r2SCAN+rVV10 gives the reaction AsH3(g) → AsH2* + H* (dissociative adsorption; AsH2 goes to the Ga atom and H to the As atom) at two bonded surface atoms (bare Ga and bare As) on clean GaAs(110), strained by −3.0% in its plane (1.27 nm² cell) a d_As-Ga (new bond, final state) of 2.43 angstrom and a d_H-As (new bond, final state) of 1.55 angstrom.